Computed values

When ordered Ta₀.₂₅Nb₀.₇₅As₀.₂₅P₀.₇₅ (Cm, monoclinic) (-3% biaxial strain in the (001) plane) is calculated with DFT-r2SCAN, the maximum first-shell bond length around tantalum is 2.588 Å and the ε_zz (z normal to the (001) plane) is 2.568 %.